DFT results

| Compound | Symmetry | System | Functional | Remark | Result |
|---|---|---|---|---|---|
| YGa₅AlN₇ | R3m | cell parameters taken from YSc₅AlN₇ | PBEsol | doubtful | hole effective mass (harmonic mean over directions) 1.276 m0 |
| HfZr₂Se₆ | P-31c | - | LDA | doubtful: it includes the strain energy of another functional's geometry | energy measured from that of the P-31m ordering with an unlike-pair fraction of 67% 0.029 meV/atom |
| Ti₄MoWSe₂Te₁₀ | Cm | uniaxially strained by -2% along [010] | rVV10 | - | density of states N(E) averaged over approximately E_F ± 0.4 eV 0.802 states/eV per atom; strain energy per atom 2.210 meV/atom; uniaxial stress (+ tensile, − compressive) -1.417 GPa |
| CaCo₂Ge₂ | I4/mmm | - | r2SCAN | - | density of states N(E) averaged over approximately E_F ± 0.4 eV 0.464 states/eV per atom |